zinc-blende InAs in F-43m, P on In's site, charge +2 | r2SCAN | distance from P to As (the 4 nearest As) 2.39 Å